DFT results

compound & system & method & remark & log10 of the rate constant of crossing the barrier in s⁻¹ (400 °C) & log10 of the rate constant of crossing the barrier in s⁻¹ (600 °C) & log10 of the rate constant of crossing the barrier in s⁻¹ (800 °C) & log10 of the rate constant of crossing the barrier in s⁻¹ (1000 °C) \\
\hline
H-covered Si(001)-2×1, with its top layer of Ge & reaction H* + H* → H2(g) (recombinative desorption) at neighbouring atoms of two dimers in one row (Ge-H and Ge-H), A = 2.36 nm² per surface cell & transition-state theory on r2SCAN+rVV10 & this method missed its lab check on barriers & 1.7 & 4.6 & 6.5 & 7.8 \\